PBEsol ΔSCF on r²SCAN+rVV10 geometries gives a surface Zn atom (bonded to 4 O, and to O of the adsorbate; 1.4 Å below the adsorbate-free surface's top heavy atom) beside reacted HCOOH (split into CHO2 (on Zn) and H (on O)) on hydroxylated wurtzite ZnO(10-10), with 3.0 terminal OH, 3.0 bridging OH and 3.0 H2O per nm² (coverage 0.75 per nm²) (remark: its calibration, in a metal, may not carry over; other products may be lower) a core-level Zn 2p3/2 binding energy (from the vacuum level of the adsorbate-free surface, calibrated to one measured line) of 1025.98 eV.